First-principles data

Crystal	Space group	System	Theory	Remark	Result
perovskite rubidium copper trifluoride (100)	I4/mcm, no. 140	film thickness 5.9 Å	HISS	doubtful: it includes the strain energy of another functional's geometry	surface energy 0.2 J/m2
tetragonal Co2RuGeSi2 (110)	P4mm, no. 99	film thickness 4.1 Å	PBEsol	-	net moment 0.0 μB/atom
monoclinic In9Rh2 (001)	P21/c, no. 14	film thickness 4.8 Å	PBEsol	-	density of states within about 0.2 eV of the Fermi level 0.598 states/eV per atom
hexagonal lanthanum fluorosulfide (LaSF)	P-6m2, no. 187	(11-20) surface plane, film thickness 8.2 Å	PBEsol	-	electron affinity 3.3 eV